DFT results

Compound & Case & Theory & Remark & Result \\
\hline
hydroxylated α-cristobalite SiO$_2$(101) (single silanols, 4.9 OH/nm²) & reaction O-H* + TiCp(NMe2)3 → O-Ti(C5H5)(NMe2)2* + HNMe2 (first ligand exchange), 1.63 nm² supercell & r2SCAN+rVV10 & this method missed its lab check on barriers; a barrierless path may exist; a higher saddle may lie on the way; includes a rearrangement after desorption; the saddle covers only a later part of the step & maximum rise in energy from any state to a later one on the full reaction and desorption profile 0.25 eV \\
O diffusing outward at the Si/Ti-terminated (131) surface of TiSi$_2$ in the C54 structure & axes chosen so that a < b < c, 1.4 oxygen atoms per square nanometre, from its most stable site down to 2.15 Å below to its most stable site on the surface & rev-vdW-DF2 & not checked against measurements; run without spin, though it may be magnetic & zero-point-exclusive overall barrier height 0.14 eV; ΔE$_{ZPE}$ (transition state minus initial state) -0.02 eV; attempt frequency at 300 °C 5.8e+12 s⁻¹ \\
inward diffusion of N at the stepped Rh(211) surface & 1.4 N atoms/nm², from its most stable site on the surface to that up to 2.15 Å deep & BEEF-vdW on rescaled rev-vdW-DF2 geometries & the same calculation in rev-vdW-DF2 missed its lab check & zero-point-exclusive overall barrier height 1.45 eV \\
inward diffusion of B at the Ni-terminated δ-Ni2Si(100) surface & axes b < a < c, 1.9 B atoms/nm², from its most stable site on the surface to that up to 2.15 Å deep & rev-vdW-DF2 & not checked against measurements & zero-point-exclusive overall barrier height 0.68 eV; ΔE$_{ZPE}$ (transition state minus initial state) 0.01 eV; attempt frequency at 300 °C 3.9e+12 s⁻¹ \\
O diffusion in tetragonal MoSi$_2$ from the subsurface toward the Si-terminated (112) facet & 8 O adatoms per cell (9.7 nm⁻²), the most weakly bound one resurfacing from its preferred site at most 2.15 Å deep to its preferred surface site while the rest remain adsorbed & r2SCAN+rVV10 on rescaled rev-vdW-DF2 geometries & not checked against measurements; the layer reconstructs the surface, and other reconstructions may be lower; a whole plane shifted sideways, so it may depend on the slab's size; metastable, as a structure with a displaced host atom lies over 1 eV lower & zero-point-exclusive overall barrier height 0.42 eV \\
non-crystalline GaF$_3$ & ligand transfer F* + Sn(acac)2 → acac* + SnF(acac), which hands acac to a top Ga atom (originally bonded to 5 F), 1.39 nm² surface cell & rev-vdW-DF2//r2SCAN+rVV10 & r2SCAN+rVV10 missed its lab check on barriers; a lower path may exist; a more strongly bound state lies off this path; one site of one small amorphous model & effective activation energy E$_a$,eff (largest uphill climb from any state to a later one, desorption included) 0.84 eV \\
fluorinated β-Ga$_2$O$_3$(010) with 11.6×10¹⁴ F/cm² & ligand transfer F* + SiH2Cl2 → Cl* + SiH2FCl, which hands Cl to a top Ga atom (originally bonded to 3 F and 2 O), 1.37 nm² surface cell & r2SCAN+rVV10 & this method missed its lab check on barriers; a lower path may exist; a more strongly bound state lies off this path; the ligand ends on another atom; the surface is metastable, as it has a lower form & effective activation energy E$_a$,eff (largest uphill climb from any state to a later one, desorption included) 0.17 eV \\
(01$\bar{1}$2) facet of InF$_3$ & ligand transfer F* + HCOOH → HCOO* + HF, which hands HCOO to a top In atom (originally bonded to 6 F), 1.17 nm² surface cell & HSE06-D3(BJ)//r2SCAN+rVV10 & r2SCAN+rVV10 missed its lab check on barriers; a lower path may exist; the barrier may be largely the molecule's release from another site; the product has a lower form & effective activation energy E$_a$,eff (largest uphill climb from any state to a later one, desorption included) 1.20 eV \\
Si0.5Ge0.5(100)-(2×1), with one H on each dimer atom & etch step (*Ge)2(*SiH)Ge• + Cl2(g) → (*Ge)2(*SiH)GeCl + Cl(g) (the dangling bond taking Cl from Cl2), 1.22 nm² cell & r2SCAN+rVV10 & this method missed its lab check on barriers; no saddle was found; one random arrangement of the alloy; other bonds change too; semilocal DFT tends to lower or remove radicals' barriers; the barrier from the intact adsorbed state is unknown & largest forward energy span between any two states of the reaction profile, including desorption 1.66 eV \\
(10$\bar{1}$4) facet of NiCl$_2$ & ligand transfer Cl* + Sn(acac)2 → acac* + SnCl(acac), which hands acac to a top Ni atom (originally bonded to 5 Cl), 1.44 nm² surface cell & HSE06-D3(BJ)//r2SCAN+rVV10 & r2SCAN+rVV10 missed its lab check on barriers; a higher saddle may lie on the way; a lower path may exist; crowded by its periodic images; no saddle was found; the barrier may be largely the molecule's release from another site & effective activation energy E$_a$,eff (largest uphill climb from any state to a later one, desorption included) 1.25 eV \\
clean surface of amorphous InGaZnO$_4$ & etch step *In + *OH + HBr(g) → *In-Br + H2O(g) (HBr turning OH into H2O, with its Br going to In; once the site has reacted with 1 HBr), 1.16 nm² surface cell & RPBE//r2SCAN+rVV10 & not checked against measurements; a higher saddle may lie on the way; one patch of a glass that a learned potential made; other bonds change too; the path doesn't form the gaseous product; the reference surface relaxed to a lower form & effective activation energy E$_a$,eff (largest uphill climb from any state to a later one, desorption included) 0.87 eV \\
m-HfO$_2$($\bar{1}$11) surface with mixed hydroxylation, 2.3 bridging and 2.3 terminal OH per nm² & reaction O-H* + V(NMe2)4 → O-V(NMe2)3* + HNMe2 (first ligand exchange), 1.31 nm² surface cell & ωB97M-V//r2SCAN+rVV10 & r2SCAN+rVV10 missed its lab check on barriers; a lower path may exist; the path ends above the lowest product, and the step's own rise may be far lower & maximum uphill energy along the full pathway through desorption, from any state to any later one 0.67 eV \\
fluorinated (10$\bar{1}$0)-oriented wurtzite ZnO, fluorine areal density 11.9×10¹⁴ cm⁻² & ligand transfer F* + SiCl3(CH3) → Cl* + SiFCl2(CH3), which hands Cl to a top Zn atom (originally bonded to 4 F and 1 O), 1.34 nm² surface cell & ωB97M-V//r2SCAN+rVV10 & r2SCAN+rVV10 missed its lab check on barriers; a more strongly bound state lies off this path; the surface is metastable, as it has a lower form & effective activation energy E$_a$,eff (largest uphill climb from any state to a later one, desorption included) 0.58 eV \\
inward diffusion of N at the Mo(100) surface & 1.3 N atoms/nm², from its most stable site on the surface to that up to 2.15 Å deep & RPBE on rescaled rev-vdW-DF2 geometries & the same calculation in rev-vdW-DF2 missed its lab check; run without spin, though it may be magnetic & zero-point-exclusive overall barrier height 3.86 eV \\
inward diffusion of F at the Al-terminated γ-TiAl(110) surface & indices of the four-atom cell, the most weakly bound atom of an adsorbed layer of 4.4 F atoms/nm² (3 per cell), with the others left on the surface, from its most stable site on the surface to that up to 2.15 Å deep & RPBE on rescaled rev-vdW-DF2 geometries & not checked against measurements; the saddle leads to a state with another adatom moved & zero-point-exclusive overall barrier height 2.62 eV \\
H-terminated Si(100)-(2×1) with one H per dimer atom & reaction Si-H* + Fe(iPr-amd)2 → Si-Fe(iPr-amd)* + HiPr-amd (ligand exchange on a hydrogen-ended surface; iPr-amd = N,N'-diisopropylacetamidinato), 1.18 nm² surface cell & rev-vdW-DF2//r2SCAN+rVV10 & not checked against measurements & maximum uphill energy along the full pathway through desorption, from any state to any later one 1.41 eV \\